compound & symmetry & method & atomic volume [Å3/atom] \\
\hline
In4SbAs3Sn4S4 & R3m & GGA-PBEsol & 27.3 \\